Calculated properties

HISS gives Cr₇NiMo₈B₈ in Cm (remark: doubtful: it includes the strain energy of another functional's geometry) an energy of mixing from CrMoB and NiMoB in the P4/nbm structure of 6.620 meV/atom.